compound & symmetry & functional & ΔEf [eV per atom] \\
\hline
triclinic CdAlI4 & P-1, #2 & HSE06+D3 & -0.64 \\
Cu3ZnScS4 & R3m & r2SCAN meta-GGA & -0.90 \\